First-principles data

Task: estimate the GGA-PBEsol result for randomly placed B atoms on Si sites in NiSi2 [Fm-3m] (2.9 per 100 lattice sites, or 4% of the Si sites).
Answer: typical spacing from one boron atom to the closest other boron atom 3.62 Å, typical separation of B from its nearest Ni neighbour 2.22 Å, typical separation of B from its nearest Si neighbour 2.57 Å, typical spacing from one nickel atom to the closest other nickel atom 3.76 Å, typical separation of Ni from its nearest Si neighbour 2.32 Å and typical spacing from one silicon atom to the closest other silicon atom 2.65 Å